First-principles data

We ran HSE06-D3(BJ)//r²SCAN+rVV10 on the reaction GeH4(g) + H* → GeH3* + H2(g) (exchange with a surface group; the molecule's Ge atom gives one of its own H atoms to the leaving group, and takes the surface's) at a surface Si atom on Si(001)-2x1:H containing one Ge atom in the subsurface position right below the reaction site (in-plane supercell area 2.36 nm²) (remark: not checked against measurements; a lower path may exist) and found that its activation barrier (from the adsorbed state) is 2.16 eV, its transition-state energy (relative to the separated reactants) is 1.86 eV, its reverse barrier (from the adsorbed products) is 2.33 eV and its overall barrier (largest rise from any state to a later one, desorption included) is 2.16 eV.

We ran ωB97X-D3(BJ) on the pre-reaction complex for the gas-phase reaction MoOF4 + Si(OH)(NH2)3 → MoO(OSi(NH2)3)F3 + HF (singlet; second reactant: a molecular model of a silanol on nitride; surface modeled: silicon nitride) and found that its entropy at 298 K and 1 bar relative to the separated reactants is -176.6 J/(mol K), its Mo-N distance (additional bond between the two reactants) is 2.40 Å, its Mo-N Mayer bond order (additional bond between the two reactants) is 0.42 and its total Hirshfeld charge on the first reactant's atoms is -0.14 e.

We ran HSE06 on Pt on Hf's site in HfZrO4 in Pc (net spin 0 μB at charge -2 and 1 μB at charge -3, in a metastable form at charge -3) (remark: one charge is never the lowest (negative U); the host also self-traps holes; such barriers missed their lab check, and real ones can be far lower) and found that its classical capture barrier from the configuration-coordinate curves (hole capture at charge -3) is 2.34 eV and its Marcus capture barrier (hole capture at charge -3) is 2.11 eV.

We ran r2SCAN on the O-site Cl dopant in a-Ga2O3 (charge +1, as a chloride ion, with Cl bonded to Ga at 2.36 Å, Ga at 2.42 Å, Ga at 2.44 Å) (remark: a learned potential made the glass) and found that its highest harmonic wavenumber of the defect's atoms, with the host held is 278 cm-1 and its Bader charge of that Cl is -0.62 e.